DFT results

amorphous InGaZnO4 (a-InGaZnO4), O atom (bonded to 1 In, 1 Ga and 1 Zn; 3.12 Å from the defect) at an O vacancy (charge 0; the missing O was bonded to 1 In and 3 Zn; nearest metals Zn at 1.6 Å, In at 1.7 Å, Zn at 1.8 Å, Zn at 2.8 Å and Zn at 3.3 Å)
functional: LAK on r2SCAN geometries
remark: such values missed their lab check; a learned potential made the glass; includes a lasting rearrangement of the glass
¹⁷O QCC (C_Q): 3.14 MHz

gamma TiAl, monocrystalline with (101) top facet, current flow along [010], zero surface specularity
functional: r2SCAN + a Boltzmann size-effect model
remark: not checked against measurements; its bulk resistivity comes from a calculation that missed its lab check
resistivity of a 5 nm wide square wire at 295 K: 27.1 μΩ-cm
resistivity of a 10 nm wide square wire at 295 K: 20.6 μΩ-cm
resistivity of a 20 nm wide square wire at 295 K: 17.3 μΩ-cm

CuAu-type InGaAs2, Ni diffusing interstitially, an ordered alloy, path: the lowest for long-range travel, charge 0
functional: DFT-r2SCAN
remark: a rival form or path lies close; not checked against measurements
pressure derivative of the migration barrier, dE_m/dP: -0.9 Å^3
∂E_m/∂ε_biax in the (001) plane, tensile strain positive: 9 meV/%
smallest (signed) strain coefficient of the migration barrier over all orientations, uniaxial tension along tetragonal [100]: -5 meV/%
largest (most positive) strain coefficient of the migration barrier over all orientations, uniaxial tension along tetragonal [100]: 14 meV/%

adlayer of atomic Ni on Ni-terminated δ-Ni2Si(100) (axes b < a < c), supercell area of 1.05 nm²
functional: optB88-vdW//rev-vdW-DF2
remark: not checked against measurements; lies above a mixture of thinner and denser layers in rev-vdW-DF2
adlayer formation energy per adsorbate at 7.6/nm², with bulk Ni as the reference state: 0.25 eV
adlayer formation energy per adsorbate at 11.5/nm², with bulk Ni as the reference state: 0.30 eV
adlayer formation energy per adsorbate at 13.4/nm², with bulk Ni as the reference state: 0.28 eV
adlayer formation energy per adsorbate at 17.2/nm², with bulk Ni as the reference state: 0.23 eV

Lu2Pd2In (P4/mbm), r2SCAN-relaxed structure
functional: r2SCAN + Boltzmann transport with a constant relaxation time
remark: this method missed its lab check on Hall coefficients for a constant mean free path
ordinary R_H at 295 K (H ∥ a, low-field limit, negative if electron-like): -1.61 ×10⁻¹⁰ m³/C
R_H (ordinary, B → 0, B ∥ c, T = 295 K, negative if electron-like): -7.46 ×10⁻¹⁰ m³/C
low-field ordinary Hall constant at 295 K, averaged over field directions (positive if hole-like): -3.56 ×10⁻¹⁰ m³/C

rutile TiO2 with 2 Al_Ti and 1 V_O per 8-f.u. cell, (101) film with 50% of its lattice mismatch to MoO2 taken up as strain, most stable arrangement identified, space group P1, axes as in ideal rutile
functional: PBEsol on r2SCAN+rVV10 geometries
remark: not checked against measurements
average Born effective charge of Al along the a axis: 3.39 e
mean aluminum dynamical effective charge along the b axis: 3.50 e
⟨Z*_cc⟩ of Al: 3.54 e
average Born effective charge of Ti along the a axis: 4.86 e
mean titanium dynamical effective charge along the b axis: 5.01 e
⟨Z*_cc⟩ of Ti: 6.33 e

Dy-doped polar orthorhombic Hf0.5Zr0.5O2 (Pca2₁) with Dy on 6.25% of cation sites and charge-compensating vacancies on 1.56% of O sites, fully relaxed, single Hf15Zr15Dy2O63 SQS
functional: r2SCAN+rVV10
mean BEC of Dy: 3.98 e
mean BEC of Hf: 5.22 e
mean BEC of Zr: 5.29 e
mean BEC of O: -2.63 e

gaseous WF2(NH2), name: amidodifluorotungsten
functional: PBE0-D3(BJ)//ωB97X-D3(BJ)
remark: a ground state's spin is unsure
ΔE_elec (quartet − doublet): -0.15 eV

LaSi2 (I4_1/amd), C at an interstitial site (C_{i})
functional: LAK + defect scattering theory
remark: not checked against measurements
orientationally averaged specific residual resistivity (dilute limit): 25.2 μΩ cm per at.%

Pbca Hf0.5Zr0.5O2 doped with 6.25% Sn on the cation sublattice plus 3.12% uncompensated vacancies on the O sublattice, fully relaxed, single Hf15Zr15Sn2O62 SQS
functional: r2SCAN+rVV10
effective coordination number of tin: 5.0
average bond distance of Sn to its bonded neighbors: 2.283 Å
effective coordination number of hafnium: 6.7
average bond distance of Hf to its bonded neighbors: 2.126 Å
effective coordination number of zirconium: 6.7
average bond distance of Zr to its bonded neighbors: 2.146 Å

tetragonal (P42/nmc) Hf0.5Zr0.5O2 with La on 6.25% of the cation sites and Ta on 6.25% of the cation sites, clamped to the polar phase's (001) plane at -2% biaxial strain, in its own lowest orientation, one quasi-random Hf14Zr14La2Ta2O64 cell
functional: r2SCAN+rVV10
remark: not checked against measurements
tr(ε_∞)/3: 4.94

self-trapped-hole peroxide state (q = +2) in a-In-Ga-Zn-O with In:Ga:Zn = 2:1:2, on atoms within a few Å of an O site at the top of the valence band, originally bonded to Zn at 1.97 Å, Zn at 2.01 Å, In at 2.12 Å, In at 2.15 Å
functional: HSE06 (relaxed in HSE06)
remark: a learned potential made the glass; not checked against measurements, and a related check on crystals missed; one site in one model
effective correlation energy U_eff: -0.39 eV

near-interface trivalent silicon (two Si back bonds, one O back bond), HfO2/SiO2 bilayer on Si(001), 0.6 Å into the Si from interface 1, the upper (001) face of Si against SiO2, total charge 0, reaction: Si-Cl + H2O → Si-OH + HCl
functional: r2SCAN + harmonic transition-state theory
remark: one path at one site in one model; the bonds that change differ from those named; only H's modes are counted, with one too many at the saddle; no tunnelling; not checked against measurements
factor by which the forward reaction is faster with hydrogen than with deuterium at 125 °C: 2.6
factor by which the forward reaction is faster with hydrogen than with deuterium at 400 °C: 1.7
reverse-rate isotope ratio, H over D, at T = 125 °C: 1.1
reverse-rate isotope ratio, H over D, at T = 400 °C: 1.1

the product complex of the gas-phase reaction Hf(CH3O)(MeCp)2(CH3) + Si(NH2)4 → Hf(NHSi(NH2)3)(MeCp)2(CH3) + CH3OH, singlet; second reactant: a molecular model of an amino group; surface modeled: silicon nitride
functional: ωB97X-D3(BJ)
entropy difference ΔS vs. free reactants (298 K, 1 bar): -179.5 J/(mol K)
Hirshfeld fragment charge (first reactant): 0.10 e

Pca2_1 HfO2 (111) slab in vacuum (5 cation layers), polar axis along c, under -3% biaxial strain, clean surfaces labeled by the as-cut polarization
functional: r2SCAN+rVV10
remark: not checked against measurements; the film left that phase as it relaxed, and what it became depends on the search
average bond length d_avg of O coordinated to 3 metal atoms at the surface with negative polarization charge: 2.18 Å
average Bader charge of 3-fold cation-coordinated oxygen at the negatively polarized surface: -1.34 e
average bond length d_avg of O coordinated to 4 metal atoms at the surface with negative polarization charge: 2.17 Å
average Bader charge of 4-fold cation-coordinated oxygen at the negatively polarized surface: -1.34 e

a-InGaZnO (In:Ga:Zn = 2:3:1), O atom (bonded to 2 Ga and 1 Zn; to 2 Ga and 2 Zn without the defect; 3.21 Å from the defect) at an O vacancy (charge +2; the missing O was bonded to 1 In, 2 Ga and 1 Zn; nearest metals Ga at 1.9 Å, Ga at 2.2 Å, Zn at 2.3 Å, In at 2.7 Å and Ga at 3.0 Å)
functional: HSE06 on r2SCAN geometries
remark: such values missed their lab check; a learned potential made the glass
¹⁷O QCC (C_Q): 6.25 MHz